First-principles data

With CCSD(T)//ωB97X-D3(BJ), we obtain for the ionizing collision of an electron with a free IrH2F2 molecule producing IrHF2 + H⁺ + 2e (remark: not checked against measurements) a thermochemical threshold energy at 0 K of 16.16 eV.